When θ-CuAl$_{2}$ with Ge substituted on Cu sites at the (112)[1$\bar{1}$0] symmetric tilt grain boundary (most stable site, one solute atom per 0.83 nm²) is calculated with r2SCAN, the shortest Ge-Cu distance from the solute is 2.45 Å, the shortest Ge-Al distance from the solute is 2.56 Å, the Bader charge of the Ge solute is -1.50 e and the Voronoi volume of the Ge solute is 15.4 Å³.